formula  case  method  remark  lowest-energy removal cost among the sites examined, any ligands taken off the surface [eV]
(2×1) Si(100) with H on every dimer atom, one each, plus 2.5 adsorbed HF per nm²  removal of one surface atom as SiF3(g), 1.18 nm² surface cell  RPBE//r2SCAN+rVV10  not checked against measurements; a rebuilt layer, which a real surface needn't reach; an upper bound  1.89